Calculated properties

crystal, system, method, remark, result
H–Ge(111) (one H on each surface Ge), "ordered monolayer of the alkyne C10H18 (Ge-H* + R-C≡CH → Ge-CH=CHR*, R = octyl), 3.61 molecules per nm², 1 per cell", r²SCAN+rVV10 on rev-vdW-DF2 geometries, this kind of calculation missed its lab check; such changes were mostly too negative, WF shift vs. uncoated substrate (flat-band vacuum-level step) -0.88 eV
(0001) face of bare cobalt, "ordered monolayer of the alcohol C18H38O (R-OH → RO* + ½ H2, R = octadecyl), 5.44 molecules per nm², 2 per cell", BEEF-vdW on rev-vdW-DF2 geometries, this kind of calculation missed its lab check; such changes were mostly too negative, change in work function after coating (Δφ) -1.86 eV
bare Ta(110), "ordered monolayer of the phosphonic acid C6H2F5O3P (R-PO(OH)2 → RPO3H* + ½ H2, R = pentafluorophenyl), 3.72 molecules per nm², 2 per cell", optB88-vdW on rev-vdW-DF2 geometries, this kind of calculation missed its lab check; such changes were mostly too negative; noisy by about 0.05 eV, change in work function after coating (Δφ) -0.94 eV
"bare tetragonal SrTiO3(001), TiO2-ended", "ordered monolayer of the alcohol C10H5F17O (R-OH → RO* + H*, R = 1H,1H,2H,2H-perfluorodecyl, H* on a surface anion), 3.3 molecules per nm², 1 per cell", rev-vdW-DF2, this kind of calculation missed its lab check; such changes were mostly too negative, WF shift vs. uncoated substrate (flat-band vacuum-level step) 0.47 eV
bare (10-10)-oriented AlN surface, "ordered monolayer of the thiol C11H24OS (R-SH → RS* + H*, R = 11-hydroxyundecyl, H* on a surface anion), 3.24 molecules per nm², 1 per cell", r²SCAN+rVV10 on rev-vdW-DF2 geometries, this kind of calculation missed its lab check; such changes were mostly too negative, WF shift vs. uncoated substrate (flat-band vacuum-level step) -1.70 eV
(111) face of bare aluminum, "ordered monolayer of the phosphonic acid C18H39O3P (R-PO(OH)2 → RPO3* + H2, R = octadecyl), 4.84 molecules per nm², 1 per cell", r²SCAN+rVV10 on rev-vdW-DF2 geometries, "this kind of calculation missed its lab check; such changes were mostly too negative; a thicker slab binds a little more weakly; the molecules pull a cation off the surface, and may etch it", change in work function after coating (Δφ) -1.88 eV
(111) face of bare nickel, "ordered monolayer of the phosphonic acid C12H24F3O3P (R-PO(OH)2 → RPO3H* + ½ H2, R = 12,12,12-trifluorododecyl), 4.81 molecules per nm², 1 per cell", optB88-vdW on rev-vdW-DF2 geometries, this kind of calculation missed its lab check; such changes were mostly too negative; noisy by about 0.05 eV, change in work function after coating (Δφ) 0.74 eV
α-quartz SiO2(10-10) with 7.6 vicinal silanols per nm², "ordered monolayer of the silanetriol C8H20O3Si (O-H* + R-Si(OH)3 → O-Si(OH)2R* + H2O, R = octyl), 3.82 molecules per nm², 1 per cell", BEEF-vdW on rev-vdW-DF2 geometries, this kind of calculation missed its lab check; such changes were mostly too negative; the silanes aren't cross-linked, WF shift vs. uncoated substrate (flat-band vacuum-level step) -0.35 eV